Relaxed structures from a DFT study of a free-standing 0.48 nm diameter [100] nanowire of OsAl (Pm-3m); 4 atoms per repeat

They can include metastable forms, forms that only their symmetry keeps from distorting, and reference structures, such as a clean host or a free molecule. Many lattices were held, and may come from another functional.

A wire (2 Al and 2 Os atoms), relaxed in PBEsol:
4
Lattice="2.9976 0 0 0 14 0 0 -7 12.1244" pbc="T F F"
Al 0 3.5 4.577
Os 1.499 2.196 6.062
Os 1.499 4.804 6.062
Al 0 3.5 7.548

A wire (2 Al and 2 Os atoms), relaxed in r2SCAN:
4
Lattice="2.9976 0 0 0 14 0 0 -7 12.1244" pbc="T F F"
Al 0 3.5 4.684
Os 1.499 2.106 6.062
Os 1.499 4.894 6.062
Al 0 3.5 7.44
